Calculated properties

otherwise H-terminated 4H-SiC(0001̄), reaction NH2* → NH* + H* (decomposition of an adsorbed fragment; the group's H moves to a surface C atom that is two bonds from its site) at two neighbouring top atoms (C-NH2 and bare C), cell cross-section 0.98 nm² parallel to the surface by HSE06-D3(BJ)//r2SCAN+rVV10 with a CCSD(T) cluster correction (remark: r2SCAN+rVV10 missed its lab check on barriers) → activation barrier 1.44 eV, reverse activation barrier Ea(rev) 1.78 eV